{"compound": "ScMgPd2Ga2", "space_group": "P-3m1", "method": "r2SCAN", "real part of the dielectric function at 633 nm": -8.2, "imaginary part of the dielectric function at 633 nm": 12}
{"compound": "NiZn15", "space_group": "P-6m2", "method": "r2SCAN", "real part of the dielectric function at 633 nm": -14, "imaginary part of the dielectric function at 633 nm": 45}